Ba2FeInO6 (Fm-3m) by HSEsol (remark: not the ground state) -> magnetic moment 0.30 μB per atom
MoGaOCl4 (C2) by LDA -> magnetic moment 0.14 μB per atom
CaPr2S3 (P-3m1), at the lattice parameters of CaLu2S3 by TASK -> magnetic moment 0.86 μB per atom
NiCoS2 (P-4m2), uniaxial strain ∥ [100]: +1% by rVV10 -> magnetic moment 0.00 μB per atom